DFT results

When W₃AlC₂ (space group P6₃/mmc, no. 194) (on the lattice of Ta3AlC2) is calculated with PBE, the density of states within about 0.4 eV of the Fermi energy is 0.681 states/eV per atom.

We ran PBEsol on ordered PdTe₀.₅Se₁.₅ (space group P2₁, no. 4) (-0.75% biaxial strain in the (010) plane) and found that its density of states within about 0.4 eV of the Fermi energy is 0.562 states/eV per atom, its energy relative to the unstrained structure is 0.713 meV/atom and its average in-plane stress (tensile positive) is -0.785 GPa.

We ran TPSS on CaLaAuSi3 (space group Amm2) (remark: doubtful) and found that its density of states within about 0.4 eV of the Fermi energy is 0.391 states/eV per atom.

When RhCo₅Al₆ (space group P4/mmm, no. 123) is calculated with LDA (remark: doubtful), the density of states within about 0.4 eV of the Fermi energy is 0.407 states/eV per atom.

When Nb₂Se₅ (space group Pmmn, no. 59) is calculated with rev-vdW-DF2, the density of states within about 0.4 eV of the Fermi energy is 0.333 states/eV per atom.

When PbSi₅C₃Ge₃ (space group P3m1, no. 156) (+0.75% uniaxial strain along [1-100]) is calculated with PBEsol, the density of states within about 0.4 eV of the Fermi energy is 0.115 states/eV per atom, the energy relative to the unstrained structure is 0.415 meV/atom and the uniaxial normal stress (compression negative) is 1.081 GPa.

We ran SCAN on RuCoNiAl₆ (space group P3̄m1, no. 164) (P-3m1 order with 33% unlike pairs) and found that its density of states within about 0.4 eV of the Fermi energy is 0.488 states/eV per atom.

When FePtAuNi (space group Pmmm) (at 8 GPa) is calculated with WC, the density of states within about 0.4 eV of the Fermi energy is 0.930 states/eV per atom and the maximum site-projected spin moment is 3.082 μ_B.

When W₆AlSiC₄ (space group P6̄m2, no. 187) (+2% uniaxial strain along [1-100]) is calculated with LDA, the density of states within about 0.4 eV of the Fermi energy is 0.597 states/eV per atom.

We ran PBEsol on μ-Mo₆Co₇ (+1.6% biaxial strain in the (0001) plane) and found that its density of states within about 0.4 eV of the Fermi energy is 1.201 states/eV per atom, its spin polarization P close to the Fermi level is -6.12 %, its maximum site-projected spin moment is 1.102 μ_B and its average in-plane stress (tensile positive) is 8.723 GPa.

We ran LDA on MnFe₃Ge₈ (space group C222, no. 21) (-1% uniaxial strain along [010]) and found that its density of states within about 0.4 eV of the Fermi energy is 0.601 states/eV per atom, its spin polarization P close to the Fermi level is -21.63 %, its maximum site-projected spin moment is 1.125 μ_B, its energy relative to the unstrained structure is 1.114 meV/atom and its uniaxial normal stress (compression negative) is -2.605 GPa.

We ran r2SCAN+rVV10 on MoVS₃Te (space group Pmn2₁, no. 31) (remark: doubtful) and found that its density of states within about 0.4 eV of the Fermi energy is 0.465 states/eV per atom.

When Nb2Pt3SSe9 (space group P3m1) (on the lattice of V2Pt3SSe9) is calculated with optB88-vdW, the density of states within about 0.4 eV of the Fermi energy is 0.429 states/eV per atom.

When In (space group R3̄m, no. 166) is calculated with vdW-DF2 (remark: doubtful), the density of states within about 0.4 eV of the Fermi energy is 0.626 states/eV per atom.

We ran rSCAN on Ta₃Si₅C₈ (space group P4̄, no. 81) and found that its density of states within about 0.4 eV of the Fermi energy is 0.344 states/eV per atom.

We ran PBE+D3(BJ) on PtSb₂ (space group P31m, no. 157) (on the lattice of PtBi2) and found that its density of states within about 0.4 eV of the Fermi energy is 0.444 states/eV per atom.

We ran rev-vdW-DF2 on MoTeO₆ (space group Pmn2₁, no. 31) (remark: doubtful) and found that its density of states within about 0.4 eV of the Fermi energy is 0.171 states/eV per atom.

We ran vdW-DF-cx on ordered Ta₀.₅Nb₀.₅C (space group P6̄, no. 174) (-1.2% biaxial strain in the (0001) plane) and found that its density of states within about 0.4 eV of the Fermi energy is 0.475 states/eV per atom.

We ran PBEsol on Ba₂LaCu₃O₇ (space group Pmmm, no. 47) (-3% uniaxial strain along [001]) (remark: doubtful) and found that its density of states within about 0.4 eV of the Fermi energy is 0.377 states/eV per atom.

We ran PBE on Ta₃SnS₆ (space group P6₃/mcm, no. 193) (remark: doubtful) and found that its density of states within about 0.4 eV of the Fermi energy is 0.249 states/eV per atom.

When Zr₄V₄W₃Re (space group C2/m, no. 12) (-2% uniaxial strain along [100]) is calculated with PBE, the density of states within about 0.4 eV of the Fermi energy is 0.955 states/eV per atom, the energy relative to the unstrained structure is 3.107 meV/atom and the uniaxial normal stress (compression negative) is -2.904 GPa.

When AlB₃As₄ (space group Imm2, no. 44) (at 4.5 GPa) is calculated with r2SCAN+D3(BJ) (remark: doubtful: the average over energy may be far from the value at the Fermi level itself, and can even change the other way), the density of states within about 0.4 eV of the Fermi energy is 0.139 states/eV per atom.

We ran vdW-DF-cx on Zn₂Cd₃Sn₃O₈ (space group P4mm, no. 99) (at 1 GPa) and found that its density of states within about 0.4 eV of the Fermi energy is 0.200 states/eV per atom.

When La₂Mn₃Ir₃Ge₄ (space group P2/m, no. 10) is calculated with r2SCAN, the density of states within about 0.4 eV of the Fermi energy is 0.531 states/eV per atom, the spin polarization P close to the Fermi level is -16.49 % and the maximum site-projected spin moment is 3.134 μ_B.